Calculated properties

r²SCAN+rVV10 predicts that ZrO2:Tb (12.5 cat%) in the monoclinic P21/c phase with compensating V_O on 3.12% of sites (unstressed, disorder represented by a single Zr28Tb4O62 quasirandom cell) (remark: not checked against measurements) has a min(apc, bpc, cpc) of 5.181 angstrom, a bpc (apc ≤ bpc ≤ cpc) of 5.245 angstrom and a maximum pseudocubic lattice parameter of 5.332 angstrom.

r2SCAN meta-GGA gives missing O atom with 2 H atoms added, near the boundary of monoclinic HfO2(001) on amorphous SiO2 (a-SiO2 side of interface 1, d = 2.0 Å) (remark: one site in one model; not checked against measurements) a binding energy (positive if bound) relative to 2 separate atoms of interstitial H 3.2 Å into the amorphous SiO2 (Fermi level at mid-gap of monoclinic HfO2) of -1.00 eV.

r²SCAN ΔSCF gives an O atom (neighbours Ga at 1.84 Å (which has 3 O), Zn at 1.86 Å (3 O), Zn at 1.93 Å (4 O); 2.34 Å from the defect) at an O vacancy (charge 0; the missing O was bonded to 2 Ga and 1 Zn; nearest metals Ga at 1.5 Å, Ga at 1.6 Å, Zn at 2.4 Å, Zn at 3.1 Å and Ga at 3.2 Å) in amorphous Ga-Zn oxide (Ga:Zn = 2:1) (remark: not checked against measurements; a learned potential made the glass) a ΔBE(O 1s) relative to the O mean in the defect-free film of -0.52 eV.

DD-PBE0 on HSE06 geometries predicts that a silver interstitial (Ag_i) in monoclinic hafnium(IV) oxide in #14 (charge +2, spin 1/2, about Ci symmetry, nucleus: O with 1 Ag at 2.07 Å and 3 Hf at 2.17 to 2.20 Å, 2.07 Å from the atom with the most spin, mean of 2 alike) has an isotropic hyperfine interaction with the oxygen-17 nucleus of -38.0 MHz, an anisotropic ¹⁷O hyperfine coupling constant b (A∥ = a + 2b) of -25.4 MHz, a ¹⁷O quadrupole coupling constant of -4.30 MHz and an atomic spin population (Voronoi partitioning) of 0.145 electrons.

r2SCAN meta-GGA gives an In atom (neighbours O at 2.07, 2.09, 2.09, 2.16 and 2.24 Å; nearest metal Zn at 2.98 Å; 2.87 Å from the defect) at interstitial H (charge +1; as a hydroxyl; nearest metals Ga at 2.5 Å, In at 2.6 Å, In at 2.6 Å, In at 2.9 Å and In at 3.1 Å) in amorphous In-Ga-Zn oxide (In:Ga:Zn = 5:1:3) (remark: such values missed their lab check, which had only other elements; a learned potential made the glass) a ¹¹⁵In quadrupole coupling C_Q (eQV_zz/h) of 186 MHz and a quadrupolar asymmetry parameter ηQ of 0.78.

rev-vdW-DF2 predicts that the band of the in-plane vibration of H bonded to three Ru (the higher in wavenumber of 2 such; 6 modes per cell) at the reacting site after the step SiH2* → SiH* + H* (earlier: SiH4 dissociates at its bond to H, then the fragment gives H to the face) on bare ruthenium (0001) substrate (cell area 1.0 nm²) (remark: such values missed their lab check in r2SCAN+rVV10; one H had left the Si atom beforehand, which the equation doesn't show; the product may have lower forms) has an intensity-weighted centroid of the harmonic frequencies of 793 1/cm.

ωB97X-D3(BJ) gives an intermediate of the gas-phase silylation Rh(EtCp)(cod) + SiH4 → Rh(SiH3)(cod) + EtCpH (singlet, whose only reacting bonds are the old Rh-C and the new Rh-Si; EtCpH: 1-ethylcyclopentadiene, cod: 1,5-cyclooctadiene) a Rh–C distance (bond broken in the reaction) of 2.19 angstrom, a Mayer bond order of the Rh–C bond broken in the reaction of 1.80, a H–Si distance (bond broken in the reaction) of 2.14 angstrom, a Mayer bond order of the H–Si bond broken in the reaction of 0.20, a d(Rh–Si) for the bond formed by the reaction of 2.29 angstrom and a Mayer bond order of the Rh–Si bond formed in the reaction of 0.85.

r²SCAN on r²SCAN+rVV10 geometries predicts that reacted HCOOH (split into CHO2 (on La) and H (on O)) on adsorbate-free hexagonal La2O3(0001) (θ = 0.83 nm⁻²) (remark: other products may be lower) has an E_vac(with adsorbate) − E_vac(without adsorbate) of 0.02 eV.